Computed values

With rev-vdW-DF2//r2SCAN+rVV10, we obtain for the etch step (*Si)2(*SiCl)SiCl + H2O(g) → (*Si)2SiCl(OH) + *SiHCl (H2O breaking the Si-Si dimer bond) on (100) silicon with a 2×1 dimer reconstruction and every dimer atom singly Cl-terminated (cell area 1.18 nm²) (remark: not checked against measurements) an adsorption energy before reaction (negative if bound) of -0.12 eV and a reaction energy (from the separated reactants to the product) of -0.17 eV.
With rev-vdW-DF2//r2SCAN+rVV10, we obtain for the reaction O-H* + Si2H6 → O-SiH3* + SiH4 (first ligand exchange) on SiO2(101) surface (α-cristobalite) bearing 4.9 OH/nm² as single silanols (1.63 nm² supercell) (remark: not checked against measurements) an adsorption energy before reaction (negative if bound) of -0.31 eV, a reaction energy (from the separated reactants to the separated products) of -0.94 eV, a reaction energy (from the separated reactants to the adsorbed products, before desorption) of -1.15 eV and a desorption energy of the gaseous product of 0.21 eV.
Calculations on the etch step (*GeH)(*Si)2SiH + H2O(g) → (*Si)2SiH(OH) + *GeH2 (H2O breaking the Si-Ge dimer bond) on hydrogen-passivated Si0.5Ge0.5(100)-2×1 surface with a single H bonded to every dimer atom (scission of the 2.46 Å bond at the Si center initially coordinated by one H (1.49 Å), two Si (2.35, 2.36 Å) and one Ge (2.46 Å), 1.22 nm² cell) with r2SCAN+rVV10 (remark: not checked against measurements; one random arrangement of the alloy) yield an adsorption energy before reaction (negative if bound) of -0.21 eV and a reaction energy (from the separated reactants to the product) of -0.73 eV.
With r2SCAN+rVV10, we obtain for the reaction AsH2C(CH3)3(g) → AsHC(CH3)3* + H* (dissociative adsorption) at the two atoms of one dimer (bare Ge and bare Ge) on bare Ge(001)-2×1 surface (2.56 nm² supercell) (remark: not checked against measurements) an adsorption energy before reaction (negative if bound) of -1.29 eV and a reaction energy (from the separated reactants to the product) of -1.93 eV.